When Co8NiPt (space group P3m1) is calculated with r²SCAN, the net magnetic moment is 1.53 μB/atom.